compound	symmetry	system	method	remark	result
Ti2IrPtCu2Al2	P-4m2	-	HSE06 hybrid DFT	-	theoretical energy band gap 0.00 eV
Co₂SbAsO₆	Cmcm	-	PBE+U	-	total magnetic moment per atom 0.00 μ_B/atom
C3IN	P21/m	at 3 GPa	rev-vdW-DF2	-	theoretical smallest direct gap 2.475 eV
ordered CdMnSe₀.₅Te₁.₅	P3m1	-	MACE-MPA-0 (machine-learned potential)	without LO-TO splitting	highest-frequency Γ mode without LO–TO splitting 179 cm⁻¹
CsAgGeF₆	P312	-	r2SCAN meta-GGA	-	cell volume per atom 19.9 Å3/atom
TiWMn	I4mm	+2% biaxial strain in the (110) plane	DFT (PBEsol)	-	near-Fermi-level density of states (DOS, window half-width ≈ 0.2 eV) 0.441 states/eV per atom; mean magnitude of the group velocity on the Fermi surface 5.204 10⁵ m/s; E(ε) − E(0) 11.53 meV/atom; mean biaxial stress (tension positive) 6.645 GPa
Cd₂Sn₂ZnSe₅	R3m	at 4.5 GPa	DFT (PBEsol)	-	near-Fermi-level density of states (DOS, window half-width ≈ 0.2 eV) 0.118 states/eV per atom
copper trifluoride	C2/m	-	r2SCAN+D3(BJ)	-	total magnetic moment per atom 0.50 μ_B/atom